Relaxed structures from a DFT study of Be on C's site next to N on C's site in C (Fd-3m)

They can include metastable forms, forms that only their symmetry keeps from distorting, and reference structures, such as a clean host or a free molecule. Many lattices were held, and may come from another functional. Learned potentials proposed many of the starting structures, and made any amorphous part.

A supercell with the defect (1 Be, 214 C and 1 N atoms, charge +1, net moment 2 μB), relaxed in HSE06:
216
Lattice="0 0 10.6793 0 -10.6793 0 10.6793 0 0" pbc="T T T"
C 4.007 -10.234 0.445
C 7.568 -10.24 0.434
C 5.784 -8.453 0.443
C 9.35 -8.458 0.434
C 0.446 -6.674 0.445
C 4.007 -6.673 0.446
C 7.563 -6.674 0.443
C 2.227 -4.897 0.445
C 5.783 -4.897 0.446
C 9.344 -4.897 0.445
C 0.446 -3.122 0.445
C 4.008 -3.117 0.445
C 2.232 -1.336 0.445
C 5.784 -1.336 0.445
C 0.531 -10.171 0.529
C 2.238 -8.443 0.45
C 7.553 -3.128 0.45
C 9.281 -1.421 0.529
C 3.119 -9.344 1.337
C 6.677 -9.342 1.33
C 10.238 -9.343 1.339
C 1.336 -7.562 1.336
C 4.895 -7.564 1.335
C 8.453 -7.567 1.33
C 3.116 -5.785 1.335
C 6.674 -5.785 1.335
C 10.235 -5.786 1.335
C 1.336 -4.007 1.336
C 4.895 -4.006 1.335
C 8.454 -4.009 1.337
C 3.117 -2.226 1.336
C 6.672 -2.226 1.336
C 10.231 -2.236 1.345
C 1.346 -0.442 1.345
C 4.896 -0.445 1.335
C 8.453 -0.448 1.339
C 2.243 -10.233 2.242
C 5.787 -10.235 2.223
C 9.347 -10.237 2.228
C 4.008 -8.453 2.227
C 7.566 -8.456 2.222
C 0.451 -8.443 2.237
C 2.228 -6.673 2.227
C 5.785 -6.675 2.225
C 9.345 -6.677 2.223
C 0.446 -4.897 2.226
C 4.005 -4.895 2.226
C 7.563 -4.898 2.227
C 2.225 -3.115 2.225
C 5.783 -3.117 2.227
C 9.343 -3.133 2.242
C 0.446 -1.336 2.23
C 4.008 -1.336 2.226
C 7.553 -1.341 2.237
C 1.337 -9.344 3.118
C 4.896 -9.344 3.114
C 8.455 -9.345 3.114
C 3.115 -7.565 3.115
C 6.674 -7.564 3.113
C 10.233 -7.561 3.118
C 1.336 -5.785 3.116
C 4.895 -5.784 3.114
C 8.454 -5.786 3.114
C 3.115 -4.005 3.115
C 6.675 -4.005 3.115
C 10.235 -4.012 3.122
C 1.336 -2.226 3.116
C 4.895 -2.226 3.116
C 8.454 -2.227 3.118
C 3.122 -0.446 3.122
C 6.671 -0.444 3.118
C 10.236 -0.446 3.115
C 0.446 -10.234 4.007
C 4.008 -10.234 4.008
C 7.564 -10.234 4.004
C 2.227 -8.453 4.008
C 5.785 -8.454 4.003
C 9.344 -8.453 4.004
C 0.446 -6.673 4.007
C 4.005 -6.674 4.005
C 7.564 -6.675 4.003
C 2.226 -4.895 4.005
C 5.784 -4.895 4.005
C 9.344 -4.898 4.008
C 0.446 -3.117 4.007
C 4.005 -3.116 4.005
C 7.563 -3.117 4.008
C 2.227 -1.336 4.007
C 5.783 -1.336 4.007
C 9.344 -1.336 4.007
C 3.114 -9.344 4.896
C 6.673 -9.343 4.892
C 10.234 -9.343 4.893
C 1.335 -7.564 4.895
C 4.894 -7.564 4.893
C 8.453 -7.562 4.892
C 3.115 -5.784 4.894
C 6.674 -5.783 4.893
C 10.234 -5.785 4.895
C 1.336 -4.006 4.895
C 4.895 -4.004 4.894
C 8.454 -4.004 4.896
C 3.116 -2.226 4.895
C 6.674 -2.225 4.895
C 10.235 -2.225 4.895
C 1.335 -0.445 4.895
C 4.895 -0.444 4.894
C 8.453 -0.445 4.893
C 2.223 -10.235 5.786
C 5.781 -10.232 5.781
C 9.342 -10.232 5.781
C 0.443 -8.453 5.784
C 4.003 -8.454 5.784
C 7.561 -8.45 5.779
C 2.225 -6.675 5.785
C 5.783 -6.673 5.783
C 9.342 -6.671 5.781
C 0.446 -4.897 5.783
C 4.005 -4.895 5.784
C 7.564 -4.893 5.784
C 2.227 -3.117 5.783
C 5.785 -3.115 5.785
C 9.345 -3.113 5.786
C 0.446 -1.335 5.784
C 4.007 -1.336 5.783
C 7.563 -1.333 5.784
C 1.33 -9.342 6.677
C 4.892 -9.342 6.672
C 8.449 -9.339 6.663
C 3.113 -7.564 6.674
C 6.671 -7.561 6.671
C 10.233 -7.557 6.667
C 1.335 -5.785 6.674
C 4.894 -5.783 6.673
C 8.453 -5.782 6.672
C 3.115 -4.005 6.675
C 6.674 -4.003 6.674
C 10.233 -4.008 6.671
C 1.336 -2.226 6.672
C 4.895 -2.225 6.674
C 8.452 -2.22 6.677
C 3.119 -0.444 6.671
C 6.667 -0.444 6.667
C 10.233 -0.443 6.672
C 7.548 -10.226 7.547
C 9.336 -8.437 7.547
C 0.435 -10.24 7.568
C 4.005 -10.234 7.563
C 2.222 -8.456 7.566
C 5.779 -8.45 7.56
C 0.443 -6.674 7.563
C 4.003 -6.675 7.563
C 7.56 -6.669 7.56
C 2.227 -4.898 7.563
C 5.785 -4.893 7.563
C 9.344 -4.895 7.563
C 0.45 -3.127 7.553
C 4.008 -3.117 7.563
C 7.566 -3.112 7.566
C 2.238 -1.34 7.553
C 5.784 -1.333 7.563
C 9.35 -1.325 7.568
C 6.664 -9.338 8.448
C 10.21 -9.32 8.431
C 8.448 -7.554 8.448
C 8.431 -0.421 8.431
C 3.115 -9.344 8.454
C 1.33 -7.567 8.452
C 4.892 -7.562 8.452
C 3.114 -5.786 8.453
C 6.672 -5.782 8.452
C 10.234 -5.784 8.453
C 1.337 -4.008 8.454
C 4.896 -4.004 8.453
C 8.454 -4.005 8.454
C 3.119 -2.227 8.454
C 6.677 -2.22 8.452
C 10.237 -2.23 8.453
C 1.34 -0.448 8.453
C 4.894 -0.445 8.453
C 2.229 -10.236 9.346
C 5.781 -10.232 9.342
N 9.265 -10.155 9.265
C 0.435 -8.458 9.349
C 4.005 -8.453 9.344
C 7.548 -8.437 9.336
C 2.223 -6.676 9.345
C 5.781 -6.671 9.342
C 9.342 -6.671 9.342
C 0.446 -4.897 9.344
C 4.008 -4.898 9.344
C 7.563 -4.895 9.344
C 2.243 -3.132 9.343
C 5.787 -3.113 9.345
C 9.346 -3.119 9.346
C 0.53 -1.42 9.282
C 4.007 -1.335 9.344
C 7.568 -1.325 9.349
C 1.341 -9.342 10.237
C 4.894 -9.343 10.234
C 8.431 -9.32 10.21
C 3.119 -7.561 10.233
C 6.667 -7.557 10.233
C 10.233 -7.562 10.233
C 1.335 -5.786 10.234
C 4.895 -5.785 10.233
C 8.453 -5.784 10.234
C 3.122 -4.012 10.235
C 6.671 -4.009 10.233
C 10.235 -4.007 10.235
C 1.346 -2.236 10.231
C 4.896 -2.225 10.234
C 8.452 -2.231 10.237
C 3.117 -0.446 10.235
C 6.672 -0.444 10.233
Be 10.181 -0.392 10.184

A supercell with the defect (1 Be, 214 C and 1 N atoms, charge +1), relaxed in HSE06:
216
Lattice="0 0 10.6793 0 -10.6793 0 10.6793 0 0" pbc="T T T"
C 4.001 -10.236 0.445
C 7.573 -10.238 0.433
C 5.783 -8.455 0.444
C 9.353 -8.456 0.441
C 0.446 -6.675 0.447
C 4.005 -6.676 0.448
C 7.563 -6.674 0.445
C 2.227 -4.899 0.445
C 5.784 -4.895 0.448
C 9.345 -4.898 0.445
C 0.448 -3.125 0.444
C 4.005 -3.115 0.445
C 2.216 -1.333 0.443
C 5.785 -1.334 0.445
C 2.224 -8.451 0.453
C 7.558 -3.126 0.456
C 9.28 -1.43 0.547
C 0.478 -10.177 0.553
C 3.114 -9.346 1.337
C 6.68 -9.343 1.33
C 1.334 -7.561 1.34
C 4.895 -7.565 1.335
C 8.453 -7.565 1.332
C 3.116 -5.785 1.336
C 6.674 -5.784 1.334
C 10.235 -5.785 1.336
C 1.336 -4.007 1.335
C 4.895 -4.004 1.334
C 8.458 -4.005 1.335
C 3.112 -2.223 1.333
C 6.678 -2.222 1.333
C 10.243 -2.226 1.337
C 4.895 -0.445 1.334
C 8.476 -0.436 1.328
C 10.25 -9.32 1.362
C 1.34 -0.433 1.351
C 2.236 -10.236 2.245
C 5.787 -10.235 2.222
C 9.349 -10.23 2.238
C 4.005 -8.455 2.227
C 7.566 -8.455 2.224
C 2.226 -6.674 2.228
C 5.784 -6.676 2.226
C 9.345 -6.675 2.226
C 0.446 -4.898 2.227
C 4.005 -4.895 2.226
C 7.561 -4.899 2.229
C 2.225 -3.115 2.225
C 5.782 -3.118 2.228
C 9.339 -3.134 2.245
C 0.447 -1.334 2.238
C 4.004 -1.335 2.225
C 7.556 -1.345 2.239
C 0.443 -8.434 2.252
C 1.337 -9.341 3.123
C 4.896 -9.344 3.114
C 8.454 -9.342 3.117
C 3.115 -7.565 3.115
C 6.674 -7.564 3.113
C 10.235 -7.554 3.126
C 1.336 -5.784 3.117
C 4.895 -5.784 3.114
C 8.454 -5.784 3.114
C 3.116 -4.005 3.114
C 6.675 -4.003 3.114
C 10.238 -4.009 3.119
C 1.336 -2.226 3.118
C 4.895 -2.224 3.114
C 8.457 -2.225 3.117
C 3.121 -0.444 3.122
C 6.675 -0.441 3.115
C 10.236 -0.444 3.119
C 0.446 -10.233 4.011
C 4.008 -10.235 4.009
C 7.563 -10.233 4.007
C 2.226 -8.453 4.011
C 5.783 -8.454 4.004
C 9.343 -8.451 4.009
C 0.444 -6.67 4.011
C 4.004 -6.675 4.006
C 7.562 -6.675 4.005
C 2.226 -4.896 4.005
C 5.783 -4.896 4.007
C 9.342 -4.898 4.009
C 0.447 -3.118 4.009
C 4.005 -3.116 4.005
C 7.561 -3.119 4.01
C 2.228 -1.336 4.009
C 5.783 -1.338 4.006
C 9.345 -1.335 4.01
C 3.115 -9.343 4.897
C 6.671 -9.342 4.893
C 10.234 -9.342 4.895
C 1.336 -7.563 4.896
C 4.894 -7.564 4.894
C 8.452 -7.562 4.894
C 3.116 -5.785 4.894
C 6.674 -5.783 4.893
C 10.236 -5.784 4.894
C 1.337 -4.008 4.894
C 4.895 -4.004 4.894
C 8.454 -4.004 4.895
C 3.117 -2.226 4.895
C 6.674 -2.224 4.894
C 10.235 -2.226 4.895
C 1.336 -0.446 4.896
C 4.896 -0.443 4.894
C 8.453 -0.444 4.894
C 2.223 -10.236 5.788
C 5.781 -10.234 5.784
C 9.342 -10.233 5.782
C 0.443 -8.453 5.785
C 4.003 -8.455 5.787
C 7.559 -8.451 5.781
C 2.225 -6.677 5.787
C 5.782 -6.674 5.785
C 9.341 -6.671 5.782
C 0.445 -4.901 5.781
C 4.005 -4.897 5.786
C 7.563 -4.894 5.786
C 2.228 -3.12 5.783
C 5.784 -3.116 5.786
C 9.345 -3.116 5.786
C 0.447 -1.337 5.784
C 4.007 -1.338 5.785
C 7.563 -1.334 5.785
C 1.331 -9.343 6.676
C 4.891 -9.343 6.674
C 8.449 -9.339 6.664
C 3.114 -7.565 6.675
C 6.671 -7.562 6.673
C 10.233 -7.557 6.667
C 1.336 -5.787 6.673
C 4.894 -5.784 6.674
C 8.452 -5.783 6.673
C 3.117 -4.006 6.674
C 6.675 -4.003 6.674
C 10.237 -4.016 6.664
C 1.337 -2.231 6.668
C 4.896 -2.225 6.675
C 8.454 -2.221 6.675
C 3.118 -0.445 6.671
C 6.668 -0.444 6.668
C 10.233 -0.445 6.669
C 7.55 -10.227 7.549
C 9.335 -8.439 7.549
C 0.445 -3.141 7.542
C 0.434 -10.241 7.567
C 4.001 -10.237 7.566
C 2.22 -8.459 7.568
C 5.778 -8.453 7.563
C 0.443 -6.675 7.564
C 4.003 -6.677 7.566
C 7.559 -6.67 7.562
C 2.227 -4.901 7.564
C 5.784 -4.894 7.565
C 9.344 -4.897 7.562
C 4.006 -3.117 7.565
C 7.567 -3.112 7.566
C 2.228 -1.342 7.557
C 5.784 -1.333 7.565
C 9.354 -1.331 7.565
C 10.213 -9.32 8.428
C 8.449 -7.554 8.449
C 1.338 -4.013 8.45
C 10.254 -2.251 8.427
C 1.334 -0.451 8.447
C 8.441 -0.42 8.431
C 3.11 -9.347 8.456
C 6.666 -9.34 8.45
C 1.33 -7.567 8.453
C 4.891 -7.564 8.454
C 3.115 -5.788 8.453
C 6.672 -5.782 8.453
C 10.234 -5.785 8.453
C 4.897 -4.004 8.454
C 8.456 -4.005 8.453
C 3.116 -2.228 8.454
C 6.682 -2.219 8.453
C 4.893 -0.445 8.455
C 5.781 -10.233 9.343
N 9.266 -10.16 9.269
C 4 -8.457 9.347
C 7.55 -8.439 9.338
C 2.222 -6.679 9.346
C 5.781 -6.673 9.344
C 9.343 -6.672 9.343
C 0.447 -4.9 9.343
C 4.008 -4.899 9.345
C 7.564 -4.895 9.344
C 2.237 -3.134 9.345
C 5.788 -3.111 9.346
C 9.352 -3.123 9.34
C 0.482 -1.438 9.283
C 4.002 -1.336 9.345
C 7.574 -1.321 9.348
C 2.213 -10.242 9.35
C 0.433 -8.459 9.351
Be 10.289 -0.353 10.135
C 1.329 -9.344 10.238
C 4.892 -9.345 10.235
C 8.44 -9.322 10.21
C 3.115 -7.563 10.233
C 6.668 -7.558 10.234
C 10.232 -7.561 10.235
C 1.335 -5.786 10.235
C 4.896 -5.784 10.232
C 8.454 -5.783 10.234
C 3.121 -4.013 10.233
C 6.677 -4.003 10.23
C 10.237 -4.007 10.233
C 1.342 -2.24 10.22
C 4.896 -2.224 10.234
C 8.479 -2.213 10.226
C 3.11 -0.447 10.236
C 6.677 -0.443 10.233
